Computed values

With PBE0, we obtain for the point defect As(Se) (site 1 of 2) in VMo₂Se₂Te₄ [P3m1] (1 of 8 replaced) a computed largest spacing between adjacent energy levels near the Fermi level of 0.623 eV, a computed energy of the lowest unoccupied state relative to the highest occupied state of 0.623 eV, a total spin magnetic moment of the cell of 3 μ_B and a highest spin moment of any atom of 1.295 μ_B. Calculations on the point defect Hf(Y) (8-fold site) in Y₃SbO₇ [Cmcm] (1 of 12 replaced) with r2SCAN0 yield a computed largest spacing between adjacent energy levels near the Fermi level of 3.532 eV, a computed energy of the lowest unoccupied state relative to the highest occupied state of 1.738 eV, a total spin magnetic moment of the cell of 1 μ_B and a highest spin moment of any atom of 0.213 μ_B.